Simulation summary

[HSE06 hybrid DFT] bixbyite In2O3 (space group Ia-3), Tc on In's site, charge +3, spin 1/2, on the In site with 6 O at a mean 2.19 Å, about C2 symmetry, nucleus: In with 5 O at 2.12 to 2.18 Å, 3.49 Å from the atom with the most spin, mean of 2 alike: ¹¹⁵In nuclear quadrupole coupling constant = 230 MHz, η_EFG = 0.42, atomic spin population (Voronoi partitioning) = 0.002 electrons, spin-up minus spin-down s occupation in the atom's PAW sphere = 0.001 electrons, p-projected spin magnetization within the atom's PAW sphere = 0.001 electrons